DFT results

| Crystal | System | Method | Remark | Mean position of the minority-spin Ti d resonance in the conduction band with respect to the valence band top [eV] | Lowest energy of the minority-spin Ti d-like level lying in the conduction band, measured from the valence-band maximum [eV] | E$_{top}$ of the minority-spin Ti d conduction-band level − E$_{VBM}$ [eV] | Occupancy of the minority-spin Ti d level in the conduction band [%] | Ti-projected weight of the minority-spin Ti d level within the conduction band [%] |
|---|---|---|---|---|---|---|---|---|
| GaN (P63mc) with Ti on 6.25% of the Ga sites (2.7×10²¹ cm⁻³) | periodic array of neutral dopants, at the undoped r2SCAN lattice, site symmetry m, no spin-orbit coupling | HSE06 on r²SCAN geometries | not checked against measurements; another form is close in energy, and other methods may prefer it | 6.08 | 5.26 | 7.37 | 0.0 | 49 |